compound & case & theory & remark & result \\
\hline
sulfur substituted for one ruthenium atom 0.2 Å beneath the CsCl-type RuSi(110) surface terminated by both ruthenium and silicon & optimized geometry has S off its nominal site & RPBE on rescaled rev-vdW-DF2 geometries & the same calculation in rev-vdW-DF2 missed its lab check on pure metals & S_Ru defect formation energy with chemical potentials from gas-phase H$_2$S minus H$_2$ for S and the elemental solid for Ru 0.70 eV; segregation energy ΔE$_{seg}$ referenced to a like site 4.2 Å beneath the surface (negative values favour this site) -3.88 eV \\
one Pd-for-Si substitution 0.6 Å deep in C54-type TiSi$_2$(111) with Si termination & crystal axes a, b, c in order of increasing length & BEEF-vdW on rescaled rev-vdW-DF2 geometries & the same calculation in rev-vdW-DF2 missed its lab check on pure metals; the clean surface is partly reconstructed; metastable, as a structure with a displaced host atom lies lower & Pd_Si defect formation energy with chemical potentials from solid Pd and solid Si 0.36 eV; segregation energy ΔE$_{seg}$ referenced to a like site 4.4 Å beneath the surface (negative values favour this site) -0.47 eV \\
C_Ni in NiSi(111) (Ni/Si-terminated, site depth 0.3 Å) & indexed with b < a < c, C off-site after relaxation & rev-vdW-DF2 & this method missed its lab check on pure metals & substitutional formation energy (C from CH$_4$(g) − 2 H$_2$(g), Ni to ferromagnetic solid Ni) 3.21 eV; segregation energy ΔE$_{seg}$ referenced to a like site 4.0 Å beneath the surface (negative values favour this site) -0.74 eV \\
Mo in place of one Pd atom 2.3 Å below the Pd(111) surface & - & r2SCAN+rVV10 on rescaled rev-vdW-DF2 geometries & the same calculation in rev-vdW-DF2 missed its lab check on pure metals & Mo_Pd defect formation energy with chemical potentials from solid Mo and solid Pd -1.42 eV; segregation energy ΔE$_{seg}$ referenced to a like site 4.5 Å beneath the surface (negative values favour this site) -0.19 eV \\